{"formula": "SiI4", "sg": "I-42m", "xc": "PET-MAD-S 1.6+D3(BJ) (machine-learned potential)", "minimum optical phonon frequency ω_min at the Γ point (imaginary modes negative) [1/cm]": 35.91}
{"formula": "Zn2GeTe4", "sg": "I-42m", "xc": "PBEsol", "harmonic average of the effective mass of holes over crystal directions [m_0]": 0.214, "Voigt–Reuss–Hill shear modulus [GPa]": 18.37, "VRH Young's modulus [GPa]": 46.14, "elastic stiffness constant C11 [GPa]": 47.20, "elastic stiffness constant C12 [GPa]": 16.44}
{"formula": "Li3TaO4", "sg": "C2/m", "case": "biaxially strained by +2% in the (001) plane, cell otherwise fixed", "xc": "HSE06+BSE", "electron–hole binding energy of the lowest direct excitonic state [eV]": 1.161, "first bright exciton energy E_X [eV]": 2.955, "RI at 589 nm (incl. excitons)": 2.061}
{"formula": "Pd2AuInSn", "sg": "P3m1", "xc": "PBEsol", "minimum optical phonon frequency ω_min at the Γ point (imaginary modes negative) [1/cm]": 62.95, "e-ph resistivity at 300 K (I ∥ ab) [μΩ·cm]": 13.61, "phonon resistivity ρ_ph parallel to c at T = 300 K [μΩ·cm]": 30.57, "λ": 0.506, "electron mean free path at 300 K [nm]": 7.367}
{"formula": "Au2HgSnS3Te", "sg": "Cm", "xc": "PET-MAD-S 1.6 (machine-learned potential)", "remark": "without LO-TO splitting", "ω_max(Γ) [1/cm]": 335}
{"formula": "NiAs-type TiSe", "sg": "P63/mmc", "case": "+1% biaxial strain parallel to (11-20)", "xc": "PBEsol", "minimum optical phonon frequency ω_min at the Γ point (imaginary modes negative) [1/cm]": 170.2}
{"formula": "Cd2TiSe2S2", "sg": "Fmm2", "xc": "LDA", "harmonic average of the effective mass of holes over crystal directions [m_0]": 0.857}
{"formula": "Mg3TiRh4", "sg": "P4/mmm", "xc": "r2SCAN", "density of states within about 0.2 eV of the Fermi energy [states/eV per atom]": 0.366}